Calculated properties

A neutral zinc-on-zirconium antisite (site 2 of 3) in YZn₆Zr₅ in Immm, no. 71 (24-atom supercell, referenced to the pure elements) was studied in OFR2 (remark: doubtful: it includes the strain energy of another functional's geometry), where its energy of formation equals 1.0 eV.
Within PET-OMat-S (machine-learned potential), a neutral silver-site vacancy (next to 4 Ag and 8 Au) in Ag₅Au₇ in C2/m, no. 12 (supercell of 36 atoms, under gold-rich conditions) is found to have an energy of formation of 0.5 eV.
A neutral S-on-Se antisite (site 2 of 2) in Zn8S4Se3Te in Pmm2 (32-atom cell, from the pure elements) was studied in DFT (r2SCAN), where its energy of formation equals -0.3 eV.
Neutral hydrogen at an interstitial site in ordered InP₀.₆₂₅As₀.₂₅Sb₀.₁₂₅ in Amm2, no. 38 (32-atom supercell, referenced to the pure elements) was studied in DFT (r2SCAN) (remark: doubtful), where its energy of formation equals 1.3 eV.
Within MACE-MPA-0 (machine-learned potential), neutral nitrogen at an interstitial site in NbSi₂ (niobium disilicide) in P3₁12, no. 151 (supercell of 27 atoms, under silicon-rich conditions) is found to have an energy of formation of 1.3 eV.
Within DFT (PBEsol), a neutral Ir vacancy in HfTiIr2Co2Zn2 in P-4m2 (32-atom cell, from the pure elements) is found to have an energy of formation of 2.0 eV.
Within hybrid DFT (HSE06), a neutral iron-on-germanium antisite in ordered LaFeGe₀.₅Si₀.₅ in P4mm, no. 99 (24-atom supercell, referenced to the pure elements) (remark: doubtful: it includes the strain energy of another functional's geometry) is found to have an energy of formation of -5.8 eV.
A neutral selenium-on-lead antisite in Cd₃PbSSe₃ in Pmm2, no. 25 (32-atom supercell, referenced to the pure elements) was studied in OFR2 (remark: doubtful: it includes the strain energy of another functional's geometry), where its energy of formation equals 1.4 eV.
A neutral arsenic-site vacancy in AsAu₂BiCs₄ in Amm2, no. 38 (32-atom supercell, referenced to the pure elements) was studied in TM (remark: doubtful: it includes the strain energy of another functional's geometry), where its energy of formation equals 2.5 eV.
A neutral Se vacancy (next to 3 Ag and 1 Sn) in Ag2SnSe3 in Cm (36-atom cell, from the pure elements) was studied in DFT (r2SCAN), where its energy of formation equals 1.1 eV.
Neutral interstitial tungsten in ordered WS₁.₅Se₀.₅ in Pc, no. 7 (48-atom supercell, referenced to the pure elements) was studied in r2SCAN+D3(BJ), where its energy of formation equals 5.1 eV.
A neutral lanthanum-on-magnesium antisite in La₂MgY in P4mm, no. 99 (32-atom supercell, referenced to the pure elements) was studied in hybrid DFT (HSE06) (remark: doubtful: it includes the strain energy of another functional's geometry), where its energy of formation equals 0.8 eV.
Within hybrid DFT (HSE06), neutral interstitial copper in Ag₂BaCuF₈ in I4̄, no. 82 (24-atom supercell, referenced to the pure elements) (remark: doubtful: it includes the strain energy of another functional's geometry) is found to have an energy of formation of -2.5 eV.
A neutral Ga-on-Al antisite (site 1 of 7) in GaAl7N4P4 in Cm (48-atom cell, from the pure elements) was studied in DFT (r2SCAN), where its energy of formation equals 1.6 eV.
Within DFT (PBEsol), a neutral arsenic-site vacancy in As₃SSc₈Te₄ in R3̄m, no. 166 (32-atom supercell, referenced to the pure elements) is found to have an energy of formation of 3.9 eV.
A neutral La vacancy in LaAuOS in Cmme (32-atom cell, from the pure elements) was studied in DFT (r2SCAN), where its energy of formation equals 10.9 eV.